DFT results

DFT-r2SCAN gives hexagonal PrCuPb (space group P63/mmc, hexagonal) a closest Cu–Pb contact distance of 2.67 Å and a closest Pr–Cu contact distance of 3.35 Å.
DFT-r2SCAN gives cubic Rh2ZnGa (space group Fm-3m, cubic) a closest Rh–Ga contact distance of 2.59 Å and a closest Rh–Zn contact distance of 2.59 Å.
r2SCAN+rVV10 predicts that triclinic C9H12BIO5 (space group P-1, triclinic) has a closest H–O contact distance of 0.98 Å, a closest C–H contact distance of 1.08 Å, a closest B–O contact distance of 1.35 Å, a closest C–O contact distance of 1.35 Å, a C–C nearest-neighbor distance of 1.39 Å and a closest C–I contact distance of 2.11 Å.
r2SCAN+rVV10 gives rhombohedral RbNaPb2I6 (space group R3, rhombohedral) a closest Pb–I contact distance of 3.17 Å, a closest Na–I contact distance of 3.23 Å and a closest Rb–I contact distance of 3.52 Å.
r2SCAN+U gives monoclinic Ba3U2NpO9 (space group C2/m, monoclinic) a closest U–O contact distance of 2.20 Å, a closest Np–O contact distance of 2.22 Å and a closest Ba–O contact distance of 2.76 Å.
DFT-r2SCAN predicts that CaInGa2 (space group P4/mmm) has a closest Ca–Ga contact distance of 3.12 Å and a closest In–Ga contact distance of 3.12 Å.
DFT-r2SCAN gives orthorhombic LiBC2O4F2 (space group Cmcm, orthorhombic) a closest C–O contact distance of 1.21 Å, a closest B–F contact distance of 1.37 Å and a closest Li–F contact distance of 2.01 Å.
r2SCAN+U gives monoclinic Ca2CoWO6 (space group C2/m, monoclinic) a closest W–O contact distance of 1.92 Å, a closest Co–O contact distance of 2.06 Å and a closest Ca–O contact distance of 2.31 Å.
DFT-r2SCAN predicts that orthorhombic Al2GeO5 (space group Cmcm, orthorhombic) has a closest Ge–O contact distance of 1.79 Å and a closest Al–O contact distance of 1.81 Å.
DFT-r2SCAN gives Ba6Ga3O (space group P21) a closest Ba–O contact distance of 2.45 Å, a Ga–Ga nearest-neighbor distance of 2.45 Å and a closest Ba–Ga contact distance of 3.32 Å.
DFT-r2SCAN gives monoclinic RaSeO3 (space group P21/m, monoclinic) a closest Se–O contact distance of 1.70 Å and a closest Ra–O contact distance of 2.86 Å.
DFT-r2SCAN gives monoclinic Ca3NiPd (space group P21/m, monoclinic) a Ni–Ni nearest-neighbor distance of 2.24 Å, a closest Ca–Ni contact distance of 2.85 Å and a closest Ca–Pd contact distance of 2.97 Å.